Computed values

1. Li<sub>2</sub>HfCl<sub>6</sub> (R-3, #148), two-dimensional crystal, 1 layer: HISS electron affinity (EA) 3.26 eV
2. (001) scheelite-type RbO<sub>4</sub>I surface, 6.5 Å film: HSEsol electron affinity (EA) 4.07 eV
3. WMoS<sub>3</sub>Se (Pmn2<sub>1</sub>, #31), two-dimensional crystal, 2 layers: rVV10 (remark: doubtful) electron affinity (EA) 4.76 eV
4. AgGaO2 (Pna21), (100) surface, 13.6 Å film: LDA electron affinity (EA) 5.66 eV